Simulation summary

Crystal & Case & Method & Remark & Quadrupole coupling C_Q of ¹¹⁵In [MHz] \\
\hline
amorphous In-Zn mixed oxide with a molar In-to-Zn ratio of 5:1 & In atom (bonded to 6 O; 3.61 Å from the defect) at an O vacancy holding two H (charge +2; as one H on metal and a hydroxyl; the missing O was bonded to 2 In and 1 Zn; nearest metals Zn at 1.9 Å, In at 2.3 Å, In at 2.5 Å, Zn at 2.7 Å and In at 3.4 Å) & HSE06 on r²SCAN geometries & such values missed their lab check, which had only other elements; a learned potential made the glass & -200 \\
amorphous In-Ga oxide (In:Ga = 2:1) & In atom (bonded to 5 O; 3.82 Å from the defect) at an O vacancy holding one H (charge -1; as H on metal; the missing O was bonded to 2 In and 1 Ga; nearest metals In at 1.9 Å, In at 2.0 Å, Ga at 2.8 Å, In at 3.4 Å and In at 3.4 Å) & LAK on r²SCAN geometries & such values missed their lab check, which had only other elements; a learned potential made the glass; it may ionize in a larger cell; metals trap two of the electrons, and in HSE06 such forms are almost never as stable as charge +1; includes a lasting rearrangement of the glass; the sign means little, as η is near 1 & -234 \\